DFT results

We ran r2SCAN meta-GGA on Ti4AuAgCa2O12 [P42/nmc] and found that its shear modulus is 108 GPa and its Young's modulus is 274 GPa.
We ran HSE06 hybrid DFT on AuCuAgY3Te6 [P1] and found that its net magnetic moment is 0.00 μB per atom.
When Ti2HgO5 [P-1] is calculated with r²SCANh (remark: without LO-TO splitting), the highest zone-center phonon frequency is 884 cm⁻¹.
We ran HSE06 hybrid DFT on V3AlO6F2 [Pmm2] and found that its theoretical band gap is 2.14 eV.
When the BiKF4 (013) surface [Pnma] is calculated with r2SCAN meta-GGA, the surface energy is 0.45 J/m².
We ran r²SCAN+U, with HSE06's ε∞ on CoSnTa2O8 [Immm] and found that its static dielectric constant is 47.6.
When La4Se4I [I4/m] is calculated with r2SCAN meta-GGA, the bulk modulus is 49 GPa.
We ran r2SCAN meta-GGA on HfMo2O8 [P-3m1] and found that its theoretical band gap is 3.77 eV.
We ran r2SCAN meta-GGA on PtOsZr2Sb2 [P-4m2] and found that its theoretical band gap is 1.08 eV.
When Nb3HfO6 [R-3] (temperature: 300) is calculated with Boltzmann equation in PET-MAD, on a structure that the potential relaxed and DFT didn't, the share of the lattice thermal conductivity that is tunnelling between modes at 300 K by the Boltzmann equation in a learned potential is 2.55 %, the share of the heat-carrying phonons' scattering that is by four-phonon collisions at 300 K by the Boltzmann equation in a learned potential is 4.6 %, the free path beyond which half of the heat is carried at 300 K by the Boltzmann equation in a learned potential is 100.0 nm, the lattice thermal conductivity along a at 300 K by the Boltzmann equation in a learned potential is 7.94 W/(m K), the lattice thermal conductivity along b at 300 K by the Boltzmann equation in a learned potential is 7.94 W/(m K) and the lattice thermal conductivity along c at 300 K by the Boltzmann equation in a learned potential is 10.17 W/(m K).
When Ca3KN12 [P6/mmm] is calculated with r2SCAN meta-GGA, the bulk modulus is 60 GPa.
When ordered K1.5Na1.5ScIn2O6 [C2/m] is calculated with HSEsol, the theoretical band gap is 4.33 eV.